1. Li₂RuSi₃ (lithium ruthenium silicide) (space group P6₃/mmc), (101̄0) surface plane: r²SCAN surface energy 0.84 J/m²
2. FeGa2Al (space group P-421m), (111) surface, no spin: r²SCAN (remark: may be polar) surface energy 1.55 J/m²
3. Ga3GeSbAs2 (space group Pmn21), (010) surface: r²SCAN+rVV10 surface energy 0.70 J/m²
4. Ge3AsP3 (space group Pnma), (100) surface: r²SCAN (remark: may be polar) surface energy 0.34 J/m²
5. intermetallic Hf₃MoAl₂ (space group P3̄m1), (101̄3) surface plane: r²SCAN surface energy 2.31 J/m²
6. MgAl3 (space group P3m1), (10-11) surface: r²SCAN surface energy 0.85 J/m²
7. BaO₆RbWY (space group F4̄3m), (311) surface plane: r²SCAN (remark: may be polar) surface energy 1.31 J/m²
8. Sr₆CaBi₂F₁₀ (strontium calcium bismuth fluoride) (space group Cmmm), (911) surface plane: r²SCAN surface energy 0.50 J/m²